First-principles data

tetragonal ordered Sr₀.₅Ca₀.₅Cl₂ (space group P4/nmm) ((2+2) SL) was studied in DFT (r2SCAN), where its formation energy equals -2.76 eV per atom.

Within r2SCAN+SOC, tetragonal PbGe₃Te₈ (space group P422) is found to have a density of states within about 0.4 eV of the Fermi level of 0.228 states/eV per atom.

monoclinic ordered InSe₀.₇₅S₀.₂₅ (space group Cm) was studied in DFT (LDA), where its hole mass (harmonic mean over directions) equals 0.120 m_e.

RbAgTl2BrCl3 (space group Pm) was studied in EV93, where its calculated smallest direct gap equals 3.019 eV.

Within DFT (r2SCAN), Sc2GaN3 (space group Immm) (remark: without LO-TO splitting) is found to have a highest zone-center phonon frequency of 608 cm⁻¹.

Within MACE-MPA-0 (machine-learned potential), rhombohedral Au₂SiSb (space group R3m) is found to have a lowest optical phonon at the zone centre (negative if imaginary) of 38.78 cm⁻¹.

beta-sodium disulfide (space group P6₃/mmc) ((0001)-plane biaxial strain: +1%) was studied in DFT (LDA), where its energy relative to the unstrained cell equals 0.756 meV/atom and its mean in-plane stress, positive in tension equals 0.831 GPa.

Within r2SCAN50, SrIn2I4 (space group C2/m) (-0.8% biaxial strain in the (010) plane) is found to have a calculated band gap of 4.77 eV.

Fe2SnSi3 (space group I4mm) was studied in PET-OMat-S (machine-learned potential), where its shear modulus (Hill average) equals 77.74 GPa, its Young's modulus (Hill average) equals 195.9 GPa, its highest zone-centre vibration of the computed cell equals 454.4 cm⁻¹, its energy of mixing from FeSi2 and FeSn2 in the P4/mmm structure equals 106.7 meV/atom, its Poisson's ratio (Hill average) equals 0.260 and its longitudinal speed of sound in a polycrystal equals 6.254 km/s.

Within DFT (r2SCAN), tetragonal CaCu₂SiS₄ (space group I4̄2m) is found to have a hole mass (harmonic mean over directions) of 0.848 m_e.

Within hybrid DFT (HSE06), monoclinic InAl₂NAs₂ (space group Cm) (same cell size and shape as InAl₂NSb₂) is found to have a calculated band gap of 0.00 eV.

Within r2SCAN-L, D022 vanadium trialuminide ((110)-plane biaxial strain: +0.5%) is found to have a volume of 14.4 Å³ per atom.